## the aqueous half-reaction [Co(C2O4)(H2O)4]⁺ + e⁻ ⇌ [Co(C2O4)(H2O)4], ligand, in any protonation state: oxalate
ωB97M-V/C-PCM//B3LYP-D4 with no outer waters and a literature proton hydration energy results
remark: the same calculation in ωB97M-V/SMD missed its lab check
E⁰ vs. standard hydrogen electrode: 2.15 V

## hydroxylated wurtzite ZnO(0001), with 5.6 bridging OH per nm², adsorbed product of the step OH* + H2S → SH* + H2O, coverage 0.92 per nm²
r²SCAN on r²SCAN+rVV10 geometries results
remark: the slab has an unscreened polarization field; the product may have lower forms
adsorbate-induced VL shift vs. the surface before adsorption: 1.01 eV

## InAlP$_{2}$ (P-4m2) with Ge replacing 1.56% of the P atoms, i.e. 3.4×10²⁰ Ge atoms per cm³, atomically ordered alloy, neutral dopants on a regular lattice, r2SCAN cell of the dopant-free crystal, SOC off
TASK on r²SCAN geometries results
remark: not checked against measurements; other states lie between the host-like edges; the band edge that is followed isn't the host's outermost in this method
theoretical shift in bandgap energy from the undoped to the doped crystal (host-like band edges): -0.051 eV

## AlSb (F-43m) with Mg on 1.56% of the Al sites (2.7×10²⁰ cm⁻³), periodic array of neutral dopants, at the undoped r2SCAN+rVV10 lattice, no spin-orbit coupling
LAK on r²SCAN geometries results
remark: not checked against measurements
L-valley energy relative to the conduction band minimum in the undoped host: 0.216 eV
change in L-valley energy upon doping, measured from the conduction band edge: -0.002 eV
Γ-valley energy relative to the conduction band minimum in the undoped host: 0.706 eV
conduction valley shift (E$_{Γ}$ − E$_{c}$)_doped − (E$_{Γ}$ − E$_{c}$)_undoped: -0.022 eV

## rutile SnO$_{2}$(110) fluorinated to a coverage of 9.3 F atoms/nm², reaction Sn(SCH3)* + F* + CH3SH(g) → Sn(SCH3)2* + HF(g) at a top Sn atom (originally bonded to 5 O and 1 F), 1.29 nm² surface cell
r²SCAN+rVV10 results
remark: not checked against measurements; a state may be metastable; a structure isn't fully relaxed; its electronic state is in doubt; sensitive to the slab's thickness
reaction energy for uptake of the ligand: 2.13 eV

## the gas-phase dissociative electron attachment e⁻ + ScEt2(NH2) → ScEt(NH2)⁻ + C2H5
PBE0-D3(BJ)//ωB97X-D3(BJ) results
remark: not checked against measurements
thermochemical threshold E$_{th}$(0 K): 2.13 eV

## β-Si$_{3}$N$_{4}$(0001) with 6.0 Si-H and 6.0 NH per 100 Å², etch step (*N)2(*NH)SiH + H2O(g) → (*N)2(*NH)Si(OH) + H2(g) (H2O replacing H), 1.50 nm² surface cell
transition-state theory on HSE06-D3(BJ)//r²SCAN+rVV10 with a ωB97M-V cluster correction results
remark: r2SCAN+rVV10 missed its lab check on barriers
log₁₀ of the barrier-crossing rate (s⁻¹ per free site) from the gas phase at 25 °C and 1 Torr: -21.9
log₁₀ of the barrier-crossing rate (s⁻¹ per free site) from the gas phase at 250 °C and 1 Torr: -12.0
log₁₀ of the barrier-crossing rate (s⁻¹ per free site) from the gas phase at 600 °C and 1 Torr: -6.6
log10 k (k in s⁻¹, reaction from the adsorbed state, 25 °C): -17.1
log10 k (k in s⁻¹, reaction from the adsorbed state, 250 °C): -5.0
log10 k (k in s⁻¹, reaction from the adsorbed state, 600 °C): 1.4

## amorphous InGaO_x (In/Ga = 1/5), Ga atom (bonded to 4 O at 1.84 to 1.88 Å) (the higher in coupling of 2 such), defect-free quenched configuration #8
r²SCAN with semicore states results
remark: such values missed their lab check; a learned potential made the glass
nuclear quadrupole coupling constant C_Q of ⁷¹Ga: 11.8 MHz